DFT results

rev-vdW-DF2 run on SiBr2Cl2 adsorbed on Si-terminated tetragonal WSi2(112) finished: r_max(Cl–Si), adsorbate-internal bonds = 2.05 Å, d(Si–Br) in the adsorbate = 2.21 Å
rev-vdW-DF2 run on SiHCl3 on Si-precovered (8.8 nm⁻²), Si-terminated C54-TiSi2(111), surface cell area 1.36 nm² finished: r_max(Cl–Si), adsorbate-internal bonds = 2.05 Å, d(Si–H) in the adsorbate = 1.48 Å
rev-vdW-DF2 run on SiCl4* on Si-terminated NbSi2(10-12) finished: r_max(Cl–Si), adsorbate-internal bonds = 2.04 Å